DFT results

According to PET-MAD-S 1.6 (machine-learned potential), zirconium rhodium bismuth antimonide (Zr$_{2}$Rh$_{2}$BiSb) (R3m, rhombohedral) has a Voigt–Reuss–Hill shear modulus of 53.28 GPa, a Hill-averaged Young's modulus of 141.3 GPa, a C11 of 206.8 GPa, a C12 of 100.3 GPa, a C13 of 100.5 GPa and a C33 of 203.4 GPa.